Simulation summary

At the LAK with a full core hole on r²SCAN geometries level, an O atom (of a hydroxyl; neighbours In at 2.19 Å (which has 6 O), In at 2.22 Å (6 O), In at 2.25 Å (6 O); H at 1.012 Å; 1.01 Å from the defect) at interstitial H (charge +1; as a hydroxyl; nearest metals In at 2.6 Å, In at 2.7 Å, In at 2.8 Å, In at 2.9 Å and In at 3.0 Å) in In-Zn-O in the amorphous phase (In:Zn at. ratio 2:1) (remark: such values missed their lab check; a learned potential made the glass) shows a shift of the onset of the O K-edge absorption (relative to the same atom without the defect) of 1.73 eV and a shift of the centroid of the O K-edge absorption (relative to the same atom without the defect) of 1.40 eV.
According to LAK with a full core hole on r²SCAN geometries, an O atom (of a hydroxyl; neighbours Ga at 1.93 Å (which has 4 O), In at 2.36 Å (6 O), Zn at 2.44 Å (5 O); H at 0.967 Å; 0.97 Å from the defect) at interstitial H (charge +1; as a hydroxyl; nearest metals Ga at 2.5 Å, Zn at 2.7 Å, In at 2.9 Å, Ga at 3.0 Å and In at 3.0 Å) in amorphous InGaZnO₄ with a low mass density of 5.24 g cm⁻³ (remark: such values missed their lab check; a learned potential made the glass) has a shift of the onset of the O K-edge absorption (relative to the same atom without the defect) of 1.62 eV and a shift of the centroid of the O K-edge absorption (relative to the same atom without the defect) of 0.73 eV.
According to r²SCAN with a full core hole, an O atom (neighbours Ga at 1.84 Å (which has 3 O), Zn at 1.98 Å (4 O), Zn at 2.01 Å (4 O), Zn at 2.26 Å (5 O); 2.86 Å from the defect) at an O vacancy (charge 0; the missing O was bonded to 2 Ga and 1 Zn; nearest metals Ga at 1.4 Å, Ga at 1.6 Å, Zn at 1.7 Å, Zn at 3.3 Å and Zn at 3.4 Å) in amorphous Ga-Zn oxide (Ga:Zn = 1:5) (remark: such values missed their lab check; a learned potential made the glass) has a shift of the onset of the O K-edge absorption (relative to the same atom without the defect) of -0.48 eV and a shift of the centroid of the O K-edge absorption (relative to the same atom without the defect) of -0.03 eV.
According to r²SCAN with a full core hole, an O atom (neighbours Ga at 1.89 Å (which has 4 O), Ga at 1.91 Å (5 O), Ga at 1.98 Å (5 O), Zn at 2.12 Å (4 O); 3.74 Å from the defect) at an O vacancy (charge +2; the missing O was bonded to 2 Ga and 1 Zn; nearest metals Zn at 2.2 Å, Ga at 2.9 Å, Ga at 3.4 Å, Ga at 3.4 Å and Zn at 3.4 Å) in amorphous Ga-Zn oxide (Ga:Zn = 2:1) (remark: such values missed their lab check; a learned potential made the glass; includes a lasting rearrangement of the glass) has a shift of the onset of the O K-edge absorption (relative to the same atom without the defect) of -0.51 eV and a shift of the centroid of the O K-edge absorption (relative to the same atom without the defect) of 0.59 eV.